fluorinated monoclinic HfO2(-111), with 18.3 F per nm², Cl atom (bonded to Al; one of 2 alike) of intact adsorbed AlCl3, coverage 0.76 per nm²; r²SCAN ΔSCF on r²SCAN+rVV10 geometries (remark: not checked against measurements; the surface is metastable, as it has a lower form; a bond of the surface opens); Cl 2p3/2 binding energy minus that of Cl bonded to Al in gaseous AlCl3 -0.71 eV; initial-state contribution to the Cl 2p3/2 core-level shift relative to Cl bonded to Al in gas-phase AlCl3 0.06 eV; final-state component ΔE_final of the Cl 2p3/2 shift from Cl bonded to Al in AlCl3 gas -0.77 eV